Simulation summary

We ran PBE-D3(BJ) on chabazite-type SiO₂ at 1 bar and 298 K and found that its energy above the quartz form is 14.2 kJ/mol per T.

We ran PBE-D3(BJ) on cancrinite-type AlPO₄ at 8 bar and 300 K and found that its energy above the quartz form is 10.4 kJ/mol per T.